{"formula": "amorphous SiO2 with 4.1 OH per nm²", "case": "reaction O-H* + Ru(EtCp)2 → O-Ru(EtCp)* + EtCpH (Ru(EtCp)2 = bis(ethylcyclopentadienyl)ruthenium) at a full inhibitor layer of benzotriazole (bound by benzotriazole + OH* → C6H4N3* + H2O; 2.1 per nm²), less one molecule per cell,, 1.45 nm² cell", "xc": "optB88-vdW//r²SCAN+rVV10", "remark": "not checked against measurements; one patch of a glass that a learned potential made; the reference layer relaxed to a lower form; the slab has a lower form", "transition-state energy relative to the separated reactants [eV]": 0.52, "ΔE‡ (from the adsorbed state) [eV]": 1.68, "reaction energy from the separated reactants to the adsorbed products [eV]": -0.17, "energy of the separated products relative to the separated reactants [eV]": 1.22}